First-principles data

| Crystal | Space group | Functional | Largest longitudinal piezoelectric stress constant [C/m²] | max. longitudinal piezo coefficient d [pC/N] | Maximum shear piezoelectric coefficient d [pC/N] | Magnitude of the hydrostatic piezoelectric coefficient dh [pC/N] | Largest longitudinal open-circuit electric field per unit uniaxial stress [mV m/N] | max. thickness-mode k² [%] |
|---|---|---|---|---|---|---|---|---|
| NiTiO3 | R3c | r²SCAN+U and HSE06 | 2.75 | 16.0 | 32.4 | 5.3 | 65.9 | 12.0 |
| Sr2MoO5 | P1 | r2SCAN | 0.51 | 6.1 | 6.8 | 2.3 | 73.8 | 2.9 |
| Ag2MgSnS4 | I-4 | r2SCAN | 0.37 | 9.0 | 17.9 | 0.0 | 113 | 2.1 |
| ZnMnS2 | P3m1 | r²SCAN and HSE06 | 0.19 | 3.2 | 6.2 | 0.6 | 44.7 | 0.4 |